[DFT-HSE06] rutile SnO2, Mn on the Sn site, charge 0, spin 3/2, about D2h symmetry, nucleus: Mn with 6 O at 1.94 to 1.96 Å, part of the defect and with the most spin (remark: transition-metal guests' couplings missed their lab check; the orbital term is left out, and may be large): smallest-magnitude principal value of the ⁵⁵Mn hyperfine tensor = -117 MHz, principal value of A(⁵⁵Mn) with the second-largest magnitude = -129 MHz, strongest principal component of the manganese-55 hyperfine interaction = -136 MHz, core-polarization contribution to the ⁵⁵Mn isotropic hyperfine constant = -266 MHz